At the M11 level, GeSi5 (P3m1) (at 1 GPa) shows a computed minimum vertical band gap of 6.261 eV.

At the DFT (PBEsol) level, SnPbGe4 (Imm2) (sheared by +6.75% between the [010] and [100] axes) shows a minimum optical phonon frequency ω_min at the Γ point (imaginary modes negative) of 29.49 cm-1.

At the HSE06+BSE level, LaZrTaO6 (P42nm) (remark: doubtful) shows an Eb^exc of the direct-exciton ground state of 0.487 eV and a refractive index at 589 nm including excitonic effects of 2.241.

At the MACE-MPA-0 (machine-learned potential) level, AuPbBi (F-43m) (same cell size and shape as AuSnBi) shows a minimum optical phonon frequency ω_min at the Γ point (imaginary modes negative) of 72.19 cm-1.

According to hybrid DFT (HSE06), In4Si3GeO14 (P1) has a computed bandgap of 4.4 eV.

According to DFT (r2SCAN), Sr6AlFeO2 (Fm-3m) (remark: doubtful: the run may have ended in a false, metastable or unconverged electronic or spin state) has a minimum optical phonon frequency ω_min at the Γ point (imaginary modes negative) of -105.3 cm-1.

According to DFT (PBEsol), Y2Pd2PBiO2 (P4mm) has a minimum optical phonon frequency ω_min at the Γ point (imaginary modes negative) of 50.32 cm-1.

According to r2SCAN+SOC, Ti2Ru3Bi2 (R3m) has a directional harmonic mean hole mass ⟨1/mh*⟩⁻¹ of 0.528 m₀.

According to AM05, TaNb2N (Cmmm) (same cell size and shape as TaCr2N) has a mean density of states in a window of roughly ±0.2 eV centred on EF of 0.521 states/eV per atom and a ⟨vF⟩ of 5.054 10⁵ m/s.

According to optB88-vdW, TaSi (Cmcm) (remark: doubtful) has a ⟨vF⟩ of 5.409 10⁵ m/s.

According to PET-OMat-S (machine-learned potential), ordered Sn0.125Si0.875 (I-42m) (P = 4 GPa) has a cell volume per atom of 21 Å³/atom.

According to MS2, LiVTe2 (P63/mmc) has a computed bandgap of 0.4 eV.

At the r2SCAN+D4 level, Ag3SO4F (P-43m) (-3% uniaxial strain along [110]) shows a cell volume per atom of 14 Å³/atom.

At the DFT (LDA) level, SrCaMgPAs (Cmc21) (P = 1.5 GPa) shows a computed minimum vertical band gap of 1.040 eV.

At the SOGGA level, RuNi2Al3 (P4/mmm) shows a cell volume per atom of 12 Å³/atom.

According to DFT (PBEsol), MnIn (P6/mmm) (-1% [11-20] uniaxial strain) has a net magnetic moment μ of 1.4 μB/atom.